DFT results

We ran r2SCAN on Bi₂Nb₈O₇ (space group I4/mmm, No. 139) and found that its density is 7.66 g/cm^3, its energy above the convex hull of competing phases is 70 meV/atom, its cohesive energy is 6.23 eV per atom and its DOS(E_F) is 0.38 per eV per atom.